Q: What does r2SCAN+rVV10 give for Pb₄F₄I₃Br (space group I4mm)?
A: The harmonic mean of the directional hole effective masses is 0.804 m₀.